Simulation summary

Calculations on huntite-type LaFe3(BO3)4 (temperature: 600, mass of: La, mass: 45.0) with Boltzmann equation in r²SCAN+U, with La's mass set to 45 yield a mean width of the phonons, as a share of their frequency, at 600 K by the Boltzmann equation in r2SCAN+U, with one element's mass changed of 4.23 %, a share of the lattice thermal conductivity that is tunnelling between modes at 600 K by the Boltzmann equation in r2SCAN+U, with one element's mass changed of 34.98 %, a share of the heat-carrying phonons' scattering that is by four-phonon collisions at 600 K by the Boltzmann equation in r2SCAN+U, with one element's mass changed of 26.2 % and a free path beyond which half of the heat is carried at 600 K by the Boltzmann equation in r2SCAN+U, with one element's mass changed of 3.9 nm.